Calculations on a Cl_{N} center (next to 4 Hf, 1 Nb and 1 Zr) in Hf2ZrNbN4 (space group #65) (substituted fraction x = 1/16) with GGA-PBEsol (remark: doubtful) yield a ΔE_sub of 4.6 eV. With GGA-PBEsol, we obtain for a B_{Si} center in ordered Ge0.875Si0.125 (space group #156) (substituted fraction x = 1/4) (remark: doubtful) a ΔE_sub of 0.9 eV. With PET-OMat-S (machine-learned potential), we obtain for a Lu_{Ba} center in Ba2ZrSnO6 (space group #123) (substituted fraction x = 1/6) a ΔE_sub of 0.3 eV. Calculations on a Cd_{In} center (10-fold site) in InTe (indium(II) telluride) (space group #140) (substituted fraction x = 1/16) with optB88-vdW (remark: doubtful: it includes the strain energy of another functional's geometry) yield a ΔE_sub of 0.7 eV. Calculations on a Mn_{Fe} center in iron pyrite (ferrous disulfide) (substituted fraction x = 1/8) with MACE-MPA-0 (machine-learned potential) yield a ΔE_sub of -0.1 eV. Calculations on Zr substituting for Ta in M'-YTaO4 (space group P2/c) (1 in 4) with GGA-PBEsol yield a ΔE_sub of 1.2 eV. Calculations on a La_{Mg} center (site 1 of 2) in MgZn2O3 (space group #156) (substituted fraction x = 1/6) with GGA-PBEsol yield a ΔE_sub of 0.2 eV. With r²SCAN, we obtain for a Bi_{Ge} center in ordered Si0.5Ge0.25Sn0.25 (space group #156) (substituted fraction x = 1/9) a ΔE_sub of 1.4 eV.